First-principles data

When Ir$_{2}$MgCa$_{4}$ICl [I4/mcm] is calculated with DFT (PBEsol), the formation enthalpy is -0.86 eV per atom. We ran a learned potential, on a structure that the potential relaxed and DFT didn't on Na14Cd3Sb4O20 [P-1] and found that its MLIP-relaxed volume (no DFT relaxation) is 12.12 Å3/atom, its ΔE$_{f}$ with both energy and relaxation from an ML potential instead of DFT is -1.763 eV per atom and its MLIP energy above competing phases (MLIP-relaxed structure, no DFT relaxation) is 38 meV/atom. We ran r2SCAN meta-GGA on SrMg2N2 [P-3m1] and found that its modulus of rigidity is 77 GPa and its Young modulus is 185 GPa. When a neutral vacancy on the indium sublattice in Ti$_{4}$InN$_{3}$ [P6$_{3}$/mmc] is calculated with r2SCAN meta-GGA, the M$_{tot}$(with vacancy) − M$_{tot}$(pristine) is 0.00 μ_B. We ran HSEsol on Sr$_{2}$BeSO$_{6}$H$_{2}$F$_{2}$ [C2] and found that its calculated smallest direct gap is 7.52 eV, its mass per unit volume is 3.54 g/cm^3 and its energy relative to competing phases is 61 meV/atom. We ran r2SCAN meta-GGA on Ti2NbAu2B4 [C2/m] and found that its formation enthalpy is -0.76 eV per atom. When Ag$_{2}$SrGeS$_{4}$ [I222] is calculated with r2SCAN+rVV10, the modulus of rigidity is 20 GPa and the Young modulus is 53 GPa. When Rh$_{7}$Hf$_{6}$As$_{3}$Te$_{4}$ [R3] is calculated with r2SCAN meta-GGA, the cell volume per atom is 20.5 Å3/atom. When a neutral Y vacancy in Y3Ni2RhSb3 [Pnma] (Y-rich) is calculated with r2SCAN meta-GGA, the E$_{f}$ is 2.95 eV. When the (0001) surface of Ni4Al3Si5 [R3m] is calculated with RPBE, the CO adsorption energy (RPBE) is -0.60 eV. When NaMg2GaTe4 [I-42m] is calculated with r2SCAN+rVV10, the cell volume per atom is 33.5 Å3/atom. When BeNi$_{2}$Si$_{2}$ [P4/mmm] is calculated with r2SCAN meta-GGA, the K$_{0}$ is 172 GPa.